Compound & Case & Theory & Remark & Ionization potential [eV] \\
\hline
ordered Hf0.5Zr0.5S2 & nanosheet, uniaxial strain εxx = +2.4%, x ∥ shortest lattice vector & LDA & - & 6.51 \\
MoW3S2Se6 & nanosheet, strained +2% along both in-plane axes & r2SCAN+rVV10 & doubtful & 5.72 \\
dicesium oxide (Cs2O) & nanosheet & HSE & - & 2.30 \\
TlGaSSe & sheet & LDA & doubtful & 6.87 \\
ordered As2Se1.5S1.5 & nanosheet, uniaxial strain εxx = +2%, x ∥ shortest lattice vector & GGA-PBE & doubtful & 5.66 \\
GeBi2STe3 & nanosheet & RPBE & doubtful & 5.12 \\
Ge2SiP3 & nanosheet, strained +3% along both in-plane axes & GGA-PBE & - & 5.64 \\
Bi2SbAsSe3Te3 & nanosheet, strained +2% along both in-plane axes & GGA-PBE & doubtful & 5.57 \\
MnBi2Te4 & sheet & RPBE & - & 4.79 \\
PbSe & sheet, on the lattice of SnSe & HSE & - & 4.38 \\
ordered MoS0.5Se1.5 & nanosheet, uniaxial strain εxx = -1.5%, x ∥ shortest lattice vector & HSE06@PBE & doubtful & 5.36 \\
SnSSe & sheet, +2.25% uniaxial strain in its plane, at right angles to a shortest lattice vector, other dimensions held & MS2 & - & 6.39 \\
In3Se2S & sheet, +0.5% biaxial strain in its plane & rSCAN & doubtful & 6.40 \\
CaH2O2 & sheet, +0.75% biaxial strain in its plane & revPBE+D3(BJ) & - & 4.86 \\
Bi3InSeSTe4 & nanosheet & GGA-PBEsol & doubtful & 5.24 \\
InS & sheet, on the lattice of InSe & GGA-PBEsol & - & 5.69 \\